Simulation summary

PET-OMat-S (machine-learned potential) predicts that tetragonal scandium manganese tin carbide (ScMn5Sn2C2) (I4/mmm, No. 139) has a volume of 13.2 Å³/atom. r2SCAN gives orthorhombic hafnium vanadium nitride (HfV4N5) (Immm, No. 71) a density of states within about 0.2 eV of the Fermi level of 0.643 states/eV per atom. r2SCAN gives SrB6 (Pm-3m) a bulk modulus of 153 GPa. LDA gives cubic perovskite CaSnO3 (Pm-3m) (remark: doubtful) a hole mass (harmonic mean over directions) of 0.991 m_e.